Computed values

monoclinic RbTaP2O8 (C2/m, #12), +1.5% uniaxial strain along [001]; HSE06; calculated Eg (direct): 5.137 eV
orthorhombic Co4IrPtNi2Al8 (Fmm2, #42); PBEsol; total magnetic moment per atom: 0.07 Bohr magnetons per atom
Sn2Te3 (R-3m), on the lattice of Pt2Te3; PBEsol (remark: doubtful); near-Fermi-level density of states (DOS, window half-width ≈ 0.2 eV): 0.370 states/eV per atom
monoclinic PbCuSbTe3 (P2_1/m, #11); PBEsol; mean atomic volume: 29.0 Å³/atom
hexagonal Kr (P6_3/mmc, #194); rev-vdW-DF2; strong optical absorption onset E_onset at 10 μm⁻¹: 7.681 eV; reflectance (589 nm): 3.909 %; index of refraction at 589 nm: 1.493; Im(ñ) at 589 nm: 0.000; index of refraction at 193 nm: 1.667; Im(ñ) at 193 nm: 0.000; vs experiment: Kr (solid, Fm-3m): refractive index = 1.346 (at 546.1 nm, solid at the triple point)
tetragonal Sr2Pd4As3 (I-4m2, #119); vdW-DF3-opt1; near-Fermi-level density of states (DOS, window half-width ≈ 0.2 eV): 0.466 states/eV per atom
trigonal Nb2C (P-3m1, #164); r2SCAN; cell parameter a: 3.133 Å; lattice parameter c: 4.982 Å; density: 7.754 g/cc; average nearest-neighbor distance: 2.197 Å; minimum first-shell coordination distance d_min of C: 2.197 Å; largest C–ligand distance in the first coordination shell: 2.197 Å; vs experiment: a = 3.122, c = 4.964 Å (Mo2C type), density = 7.85 g/cm³ (Mo2C type, x-ray)
tetragonal Ca3SbBrCl2 (P4/mmm, #123); BEEF-vdW (remark: without LO-TO splitting); highest-frequency Γ mode without LO–TO splitting: 243 cm-1
tetragonal ordered In0.5Ga0.5Te (I4/mcm, #140); r2SCAN (remark: doubtful: it includes the strain energy of another functional's geometry); relative total energy (I222 phase taken as zero): -57.24 meV per atom
PtCoPb2O6 (R-3); HSE06; total magnetic moment per atom: 0.32 Bohr magnetons per atom
orthorhombic Ru2VO6 (Cmmm, #65); r2SCAN; density: 6.348 g/cc; average nearest-neighbor distance: 1.895 Å; cell parameter a: 6.551 Å; length of lattice vector b: 6.588 Å; lattice parameter c: 8.464 Å
orthorhombic Fe2Pd3Pt2Ni (Amm2, #38), -3% uniaxial strain along [010]; r2SCAN; mean atomic volume: 13.8 Å³/atom
UPd2Ge2 (I4/mmm); PBEsol; total magnetic moment per atom: 0.00 Bohr magnetons per atom
hexagonal Hf6CuTeSe (P-6, #174); SevenNet-l3i5 (machine-learned potential); second-order elastic constant C44: 54.19 GPa; Voigt-Reuss-Hill Poisson ratio ν_VRH: 0.348; polycrystalline longitudinal elastic wave velocity vl: 3.519 km/s; polycrystalline transverse sound velocity: 1.698 km/s; Debye temperature (elastic): 208.9 K
SrPbF6 (R-3), on the lattice of SrSnF6; r²SCANh; calculated VBM–CBM gap: 5.58 eV
monoclinic ScAlTa2O8 (P2, #3); r2SCAN; 50th-percentile optical transition energy: 8.943 eV